HSE06 predicts that Mg on Al's site next to Ti on Al's site in wurtzite AlN [P63mc] (charge -1, spin 1/2, about Cs symmetry, nucleus: Al with 4 N at 1.85 to 1.89 Å, 3.03 Å from the atom with the most spin, mean of 2 alike) (remark: the isotropic part lacks core polarization) has an isotropic hyperfine parameter a for ²⁷Al of 14.8 MHz and a ²⁷Al anisotropic hyperfine constant b (A∥ = a + 2b) of 0.77 MHz. DD-PBE0 on HSE06 geometries predicts that the vacancy-H pair (V_Al–H_i) in theta-Al2O3 [C2/m, No. 12] (charge 0, spin 1, on the Al site with 4 O at a mean 1.77 Å, about C1 symmetry, nucleus: Al with 6 O at 1.81 to 1.97 Å, part of the defect, 3.53 Å from the atom with the most spin) (remark: the isotropic part lacks core polarization) has an isotropic hyperfine parameter a for ²⁷Al of -14.0 MHz and a ²⁷Al anisotropic hyperfine constant b (A∥ = a + 2b) of 0.43 MHz.